{"formula": "WSiC2", "sg": "P3m1", "case": "+1.2% biaxial strain in the (10-10) plane", "xc": "PET-MAD-S 1.6 (machine-learned potential)", "energy relative to the unstrained cell [meV/atom]": 4.909, "mean in-plane stress, positive in tension [GPa]": 5.625}
{"formula": "ordered ZnSe0.5Te0.5", "sg": "R3m", "case": "+0.5% biaxial strain in the (0001) plane", "xc": "PBEsol", "energy relative to the unstrained cell [meV/atom]": 0.346, "mean in-plane stress, positive in tension [GPa]": 0.552}
{"formula": "silver copper nitride Ag3Cu3N2", "sg": "P-4m2", "case": "+0.75% uniaxial strain along [110]", "xc": "PET-OMat-S (machine-learned potential)", "energy relative to the unstrained cell [meV/atom]": 0.123, "uniaxial stress, positive in tension [GPa]": 0.308}
{"formula": "titanium bismuth iron oxide TiBiFe2O6", "sg": "R3", "case": "-1% biaxial strain in the (0001) plane", "xc": "MACE-MPA-0 (machine-learned potential)", "energy relative to the unstrained cell [meV/atom]": 1.520, "mean in-plane stress, positive in tension [GPa]": -1.941}
{"formula": "sodium copper selenide NaCuSe", "sg": "P4/nmm", "case": "+2.4% uniaxial strain along [110]", "xc": "RPBE", "energy relative to the unstrained cell [meV/atom]": 1.234, "uniaxial stress, positive in tension [GPa]": 0.787}
{"formula": "Ta2Se8I", "sg": "I422", "case": "+1.6% biaxial strain in the (001) plane", "xc": "PBEsol", "energy relative to the unstrained cell [meV/atom]": 2.258, "mean in-plane stress, positive in tension [GPa]": 0.802}
{"formula": "Co4GeSi3", "sg": "R3", "case": "-0.5% biaxial strain in the (0001) plane", "xc": "r²SCAN", "energy relative to the unstrained cell [meV/atom]": 0.747, "mean in-plane stress, positive in tension [GPa]": -2.141}
{"formula": "Ta3VO10", "sg": "Amm2", "case": "+3% shear strain between [001] and [100]", "xc": "PET-OMat-S (machine-learned potential)", "energy relative to the unstrained cell [meV/atom]": 0.010, "shear stress [GPa]": 0.050}